DFT results

* Si (space group Fd-3m, no. 227), ordered B-for-Si substitution (1 per 32 Si sites), neutral Si31B supercell, space group I-43m, (111)[11-2] shear, all other stress components relaxed: r2SCAN meta-GGA change in volume when sheared to 1.4% strain 0.0 %, change in volume when sheared to 3.5% strain 0.0 %, change in volume when sheared to 7% strain -0.1 %, change in volume when sheared to 10.5% strain -0.3 %, change in volume when sheared to 14% strain -0.5 %, change in volume when sheared to 17.5% strain -0.9 %
* Cu (space group Fm-3m), under a constant hydrostatic tension of 2 GPa, in tension along [100], other stresses relaxed, stress and strain counted from the hydrostatic state: r2SCAN meta-GGA volume strain ε_V in tension at ε = 1% 0.2 %, volume strain ε_V in tension at ε = 2.5% 0.5 %, volume strain ε_V in tension at ε = 5% 1.2 %, volume strain ε_V in tension at ε = 7.5% 2.1 %, volume strain ε_V in tension at ε = 10% 3.0 %